Simulation summary

monoclinic HgCd2Se3 (Cc, #9), hole carriers by r2SCAN + spin-orbit coupling (remark: The undoped crystal's own electrons and holes change the coefficient by 10 μV/K or more up to 10¹⁸ per cm³ at 600 K and up to 10¹⁹ at 900 K, and the second set's often at heavier doping and lower temperature too. Those values, of which some even have their sign reversed, hang on the gap, and on giving electrons and holes the same relaxation time. r2SCAN usually makes a gap too narrow. HSE06 gives these bands a gap of 0.81 eV) => peak relaxation-time-normalized power factor at room temperature 7.7 ×10¹⁰ W/(m K² s), peak relaxation-time-normalized power factor at 600 K 26 ×10¹⁰ W/(m K² s), peak relaxation-time-normalized power factor at 900 K 46 ×10¹⁰ W/(m K² s)
BaMgF4 (Cmc21), holes by r2SCAN + spin-orbit coupling (remark: The holes are so heavy that they may hop rather than move in bands, which the calculation assumes) => peak relaxation-time-normalized power factor at room temperature 14 ×10¹⁰ W/(m K² s), peak relaxation-time-normalized power factor at 600 K 15 ×10¹⁰ W/(m K² s), peak relaxation-time-normalized power factor at 900 K 15 ×10¹⁰ W/(m K² s)
orthorhombic SrZrF6 (Cmme, #67), hole carriers by HSE06 + spin-orbit coupling => peak relaxation-time-normalized power factor at room temperature 14 ×10¹⁰ W/(m K² s), peak relaxation-time-normalized power factor at 600 K 23 ×10¹⁰ W/(m K² s), peak relaxation-time-normalized power factor at 900 K 25 ×10¹⁰ W/(m K² s)
rhombohedral MgHgS2 (R3m, #160), hole carriers by HSE06 + spin-orbit coupling => peak relaxation-time-normalized power factor at room temperature 14 ×10¹⁰ W/(m K² s), peak relaxation-time-normalized power factor at 600 K 30 ×10¹⁰ W/(m K² s), peak relaxation-time-normalized power factor at 900 K 45 ×10¹⁰ W/(m K² s)
tetragonal LaAlO3 (I4/mcm, #140), CB electrons by HSE06 + spin-orbit coupling => peak relaxation-time-normalized power factor at room temperature 2.9 ×10¹⁰ W/(m K² s), peak relaxation-time-normalized power factor at 600 K 8.1 ×10¹⁰ W/(m K² s), peak relaxation-time-normalized power factor at 900 K 14 ×10¹⁰ W/(m K² s)
tetragonal AcOBr (P4/nmm, #129), CB electrons by HSE06 + spin-orbit coupling => peak relaxation-time-normalized power factor at room temperature 3.1 ×10¹⁰ W/(m K² s), peak relaxation-time-normalized power factor at 600 K 9.8 ×10¹⁰ W/(m K² s), peak relaxation-time-normalized power factor at 900 K 21 ×10¹⁰ W/(m K² s)
monoclinic Bi7Ta3O18 (C2/m, #12), hole carriers by hybrid DFT (HSE06) => peak relaxation-time-normalized power factor at room temperature 4.0 ×10¹⁰ W/(m K² s), peak relaxation-time-normalized power factor at 600 K 6.0 ×10¹⁰ W/(m K² s), peak relaxation-time-normalized power factor at 900 K 6.9 ×10¹⁰ W/(m K² s)
PbMgF6 (R-3), electrons by HSE06 + spin-orbit coupling => peak relaxation-time-normalized power factor at room temperature 3.7 ×10¹⁰ W/(m K² s), peak relaxation-time-normalized power factor at 600 K 9.8 ×10¹⁰ W/(m K² s), peak relaxation-time-normalized power factor at 900 K 17 ×10¹⁰ W/(m K² s)
monoclinic Sr2Bi2O2S3 (C2/m, #12), hole carriers by HSE06 + spin-orbit coupling => (PF/τ)_max (300 K, abs(S) ≥ 100 μV/K) 4.8 ×10¹⁰ W/(m K² s)
tetragonal Ag2HgSiTe4 (I-42m, #121), CB electrons by HSE06 + spin-orbit coupling => (PF/τ)_max (300 K, abs(S) ≥ 100 μV/K) 1.2 ×10¹⁰ W/(m K² s), (PF/τ)_max (600 K, abs(S) ≥ 100 μV/K) 13 ×10¹⁰ W/(m K² s)
CsLaZnTe3 (Cmcm), holes by r2SCAN + spin-orbit coupling => peak relaxation-time-normalized power factor at room temperature 6.0 ×10¹⁰ W/(m K² s), peak relaxation-time-normalized power factor at 600 K 14 ×10¹⁰ W/(m K² s), peak relaxation-time-normalized power factor at 900 K 20 ×10¹⁰ W/(m K² s)
rhombohedral CsAsF6 (R-3, #148), hole carriers by HSE06 + spin-orbit coupling (remark: The holes are so heavy that they may hop rather than move in bands, which the calculation assumes) => peak relaxation-time-normalized power factor at room temperature 5.8 ×10¹⁰ W/(m K² s), peak relaxation-time-normalized power factor at 600 K 5.2 ×10¹⁰ W/(m K² s), peak relaxation-time-normalized power factor at 900 K 4.3 ×10¹⁰ W/(m K² s)
InTaO4 (C2/m), electrons by r2SCAN + spin-orbit coupling => peak relaxation-time-normalized power factor at room temperature 3.3 ×10¹⁰ W/(m K² s), peak relaxation-time-normalized power factor at 600 K 8.4 ×10¹⁰ W/(m K² s), peak relaxation-time-normalized power factor at 900 K 14 ×10¹⁰ W/(m K² s)
monoclinic Zn2Si2SbAs3 (C2, #5), hole carriers by HSE06 + spin-orbit coupling => (PF/τ)_max (300 K, abs(S) ≥ 100 μV/K) 6.1 ×10¹⁰ W/(m K² s), (PF/τ)_max (600 K, abs(S) ≥ 100 μV/K) 25 ×10¹⁰ W/(m K² s)
LaCuSn (P63/mmc), electrons by r2SCAN + spin-orbit coupling (remark: The undoped crystal's own electrons and holes change the coefficient by 10 μV/K or more up to 10²¹ per cm³ at 300 K, up to 10²¹ at 600 K and up to 10²¹ at 900 K, and the second set's often at heavier doping and lower temperature too. Those values hang on the overlap, and on giving electrons and holes the same relaxation time. r2SCAN can close a real gap. HSE06 gives these bands no gap) => peak relaxation-time-normalized power factor at room temperature 1.2 ×10¹⁰ W/(m K² s), peak relaxation-time-normalized power factor at 600 K 6.8 ×10¹⁰ W/(m K² s), peak relaxation-time-normalized power factor at 900 K 13 ×10¹⁰ W/(m K² s)
Ag4P2S7 (C2/c), holes by HSE06 + spin-orbit coupling => peak relaxation-time-normalized power factor at room temperature 7.5 ×10¹⁰ W/(m K² s), peak relaxation-time-normalized power factor at 600 K 13 ×10¹⁰ W/(m K² s), peak relaxation-time-normalized power factor at 900 K 16 ×10¹⁰ W/(m K² s)